zinc(II) bromide (ZnBr2), neutral zinc monovacancy in a sheet, 36-atom cell, Zn-rich
functional: DFT (PBEsol)
formation energy: 4.0 eV

Cd6S2SeTe3 (P3m1), neutral selenium antisite on the tellurium site (site 1 of 3), 36-atom cell, from the pure elements
functional: DFT (PBEsol)
formation energy: -0.5 eV

Pt4SSe4Te3 (P1)
functional: optPBE-vdW
density of states within about 0.4 eV of the Fermi level: 0.345 states/eV per atom

Rb2NbBr4I2 (I4/mmm), neutral rubidium monovacancy, 36-atom cell, from the pure elements
functional: DFT (PBEsol)
remark: doubtful: a missing or small moment may come from starting with too little spin, or none
formation energy: 2.6 eV